With SCAN, we obtain for a two-dimensional crystal of C₃NH₅Br a valence band maximum below the vacuum level of 6.91 eV.

With HSE06, we obtain for a two-dimensional crystal of SbTeCl (remark: doubtful) a valence band maximum below the vacuum level of 5.96 eV.